At the r2SCAN level, ErMoC2 (space group Pnma) (remark: 4f moments left out) shows a net magnetic moment μ of 0.00 μ_B/atom.

At the r2SCAN level, δ-bismuth triborate shows a net magnetic moment μ of 0.00 μ_B/atom.

At the r2SCAN level, Mg3Au2Sn3 (space group Imm2) shows a net magnetic moment μ of 0.00 μ_B/atom.

According to r2SCAN+D4, Ag3IBr2Cl2 (space group C2/m, no. 12) has a net magnetic moment μ of 0.00 μ_B/atom.

At the PBEsol level, CuPSe3 (space group R-3, no. 148) shows a net magnetic moment μ of 0.00 μ_B/atom.

According to r2SCAN, Ga2AcH (space group P3m1, no. 156) has a net magnetic moment μ of 0.00 μ_B/atom.

According to rev-vdW-DF2, BaNaRbH4 (space group I4mm, no. 107) has a net magnetic moment μ of 0.00 μ_B/atom.

At the PBEsol level, V2Zr3Si3 (space group P6_3/mcm, no. 193) shows a net magnetic moment μ of 0.00 μ_B/atom.

At the r2SCAN level, CsAgO2H2 (space group C2, no. 5) shows a net magnetic moment μ of 0.00 μ_B/atom.

At the r2SCAN level, Be2Li4GeSi (space group P-6m2, no. 187) shows a net magnetic moment μ of 0.00 μ_B/atom.

At the r2SCAN level, Zn2Cu2Sr3Sb4 (space group P-3m1, no. 164) shows a net magnetic moment μ of 0.00 μ_B/atom.

According to r2SCAN, Pt2BaGe2 (space group I4/mmm, no. 139) has a net magnetic moment μ of 0.00 μ_B/atom.

At the r2SCAN level, TaNa2Cs3O5 (space group C2/c, no. 15) shows a net magnetic moment μ of 0.00 μ_B/atom.

According to r2SCAN, C15 ZrV2 (space group Fd-3m) (remark: the magnetic order is undecided) has a net magnetic moment μ of 0.00 μ_B/atom.

At the r2SCAN+rVV10 level, Bi2InS4Cl (space group C2/m) shows a net magnetic moment μ of 0.00 μ_B/atom.

At the r2SCAN+rVV10 level, BSeCl (space group Pnma, no. 62) shows a net magnetic moment μ of 0.00 μ_B/atom.